Computed values

## CH2OH adsorbed on the Ru(0001) surface precovered with 5.9 × 10^14 CH3/cm², 1.02 nm² cell
r²SCAN+rVV10//rev-vdW-DF2 results
remark: the same calculation in rev-vdW-DF2 missed its lab check on clean surfaces
E_form (ref. CH4(g), H2O(g), H2(g)): 1.01 eV
change in E_ads with respect to the pristine surface (positive = less strongly bound): 0.27 eV

## SiH2CH3 on the Ni/Si-terminated (111) surface of NiSi at an initial CH3 coverage of 5.2 nm⁻², 1.16 nm² cell
rev-vdW-DF2 results
remark: this method missed its lab check on clean surfaces
E_form (ref. CH4(g), SiH4(g), H2(g)): -0.15 eV
change in E_ads with respect to the pristine surface (positive = less strongly bound): 0.58 eV

## Hf-site Zn near the a-HfO2/a-In3GaZn2O8 interface, 0.1 Å into the amorphous In3GaZn2O8 from interface 1, at a site bonded to 6 O, Fermi level at the VBM of amorphous In3GaZn2O8, against hcp Zn and hcp Hf
HISS results
remark: one site in one model; a hybrid's energy for a metal is a doubtful reference; not checked against measurements
formation energy of the defect with charge q = 0: 8.81 eV
formation energy of the defect with charge q = -1: 11.19 eV
formation energy of the defect with charge q = -2: 12.63 eV

## HfH(NH2) on the Hf/N-terminated (100) surface of HfN
rev-vdW-DF2 results
remark: this method missed its lab check
E_form (ref. Hf(s), NH3(g)): -1.22 eV

## a Si vacancy near the interface of Al2O3 on Si(001), 1.8 Å into the Si from interface 2, the lower (001) face of Si against Al2O3, at a site bonded to 4 Si, Fermi level at the VBM of Si, against Si
DFT-r2SCAN results
remark: one site in one model; includes a wider rearrangement of the stack; not checked against measurements
formation energy of the defect with charge q = +1: 2.83 eV

## C_i close to the Si(001)–Si4O5N2 boundary, 0.7 Å into the Si from interface 2, bonded to 1 H + 3 Si at charge +2, bonded to 3 Si at charge -2, Fermi level at the VBM of Si, against graphite
DFT-r2SCAN results
remark: one site in one model; not checked against measurements
formation energy of the defect with charge q = 0: 1.97 eV

## Hf-site Zn near the a-HfO2/a-InGa3Zn2O8 interface, 1.3 Å into the amorphous HfO2 from interface 2, at a site bonded to 6 O, Fermi level at the VBM of amorphous InGa3Zn2O8, against hcp Zn and hcp Hf
DFT-r2SCAN results
remark: one site in one model; not converged with the cell's size; not checked against measurements
formation energy of the defect with charge q = -2: 10.63 eV

## H_i point defect near the interface of a-La2O3 on a-SiO2, 5.3 Å into the amorphous La2O3 from interface 2, bonded to 1 O at charge +1, bonded to 3 La at charge -1, Fermi level at the VBM of amorphous La2O3, against H2 molecules
DFT-HSE06 results
remark: one site in one model; not converged with the cell's size; not checked against measurements
formation energy of the defect with charge q = -1: 3.20 eV